## PZT 50/50 (Pm), neutral oxygen vacancy (V_O) (next to 2 Ti), 30-atom cell
r2SCANh results
remark: doubtful
calculated widest band gap in the vicinity of the Fermi level: 1.661 eV

## InGa3P3As (P3m1), neutral As vacancy, 32-atom cell
HSE06+D3(BJ) results
calculated widest band gap in the vicinity of the Fermi level: 0.428 eV
calculated HOMO-LUMO energy gap ΔEHL: 0.000 eV

## Al₂GaInO₆ (Cm)
HSE06@PBE results
calculated widest band gap in the vicinity of the Fermi level: 4.253 eV
calculated HOMO-LUMO energy gap ΔEHL: 4.253 eV

## Al₄PAsSb₂ (P1), neutral antimony on the phosphorus site (Sb_P), 32-atom cell
HSE06@PBE results
remark: doubtful
calculated widest band gap in the vicinity of the Fermi level: 1.288 eV

## chalcopyrite silver indium sulfide (I4̄2d), neutral indium on the silver site (In_Ag), 32-atom cell
HSEsol results
calculated widest band gap in the vicinity of the Fermi level: 0.688 eV
calculated HOMO-LUMO energy gap ΔEHL: 0.156 eV
net magnetic moment of the simulation cell (spin only): 0.011 μB
maximum site-projected spin moment: 0.001 μB
lab value: undoped AgInS2 (chalcopyrite, I-42d): band gap = 1.9 eV (direct, at unspecified low temperature, electroreflectance)

## Zr₃HfO₈ (P4̄m2)
SCAN results
calculated widest band gap in the vicinity of the Fermi level: 4.730 eV
calculated HOMO-LUMO energy gap ΔEHL: 4.730 eV

## Sn₃GeO₈ (Pmmm)
PBEsol results
calculated widest band gap in the vicinity of the Fermi level: 0.681 eV
calculated HOMO-LUMO energy gap ΔEHL: 0.681 eV

## Ge₃SiO₈ (C2/m), substitutional antimony impurity at the silicon site (Sb_Si), 1 in 4
optB88-vdW results
calculated widest band gap in the vicinity of the Fermi level: 1.829 eV
calculated HOMO-LUMO energy gap ΔEHL: 0.000 eV